Calculations on high-temperature BaSiO3 with DFT (PBEsol) yield a calculated min. direct gap of 4.875 eV. With PBEsol+D3, we obtain for K3TeO4Cl [P-43m] a calculated min. direct gap of 3.359 eV. With hybrid DFT (HSE06), we obtain for GaKSe2 [I4/mcm, #140] a calculated min. direct gap of 3.297 eV. Calculations on AlIn2Sb3 [C222_1, #20] with DFT (PBEsol) yield a calculated min. direct gap of 0.236 eV. Calculations on Mo2SSe2Te [R3m, #160] (-2.4% biaxial strain in the (0001) plane) with HSE06+D3(BJ) yield a calculated min. direct gap of 1.392 eV. Calculations on AlSCl [R3m, #160] with PBEsol+D3(BJ) yield a calculated min. direct gap of 3.653 eV. With hybrid DFT (HSE06), we obtain for Al2AgLiS4 [I-4, #82] a calculated min. direct gap of 4.131 eV. Calculations on SnAl2ZnN4 [I-4, #82] (on the lattice of ZnGa2SnN4) with revPBE0 yield a calculated min. direct gap of 3.457 eV. With HISS, we obtain for CsClF6 [R-3m, #166] (-2% uniaxial strain along [11-20]) a calculated min. direct gap of 5.261 eV, an E(ε) − E(0) of 0.277 meV atom⁻¹ and a longitudinal stress in uniaxial tension (+) or compression (−) of -0.204 GPa. With HSE03, we obtain for NbCsS2 [P-6m2, #187] a calculated min. direct gap of 1.189 eV. Calculations on Ag2MgGeS4 [P-42m, #111] (on the lattice of MgAg2SnS4) with DFT (r2SCAN) yield a calculated min. direct gap of 1.021 eV. Calculations on LiSb3O4Cl2 [Amm2] (+3% biaxial strain in the (100) plane, other dimensions held) with hybrid DFT (HSE06) yield a calculated min. direct gap of 3.369 eV, an E(ε) − E(0) of 10.81 meV atom⁻¹ and an average of the two in-plane principal stresses (tension taken as positive) of 3.164 GPa.